First-principles data

With rMS-RPBEl, we obtain for cubic Ba₃BiO in Pm3̄m a calculated band gap E_g of 0.00 eV.

Calculations on trigonal In₃Al₃Sb₂As₄ in P3m1 with hybrid DFT (HSE06) yield a calculated band gap E_g of 0.82 eV.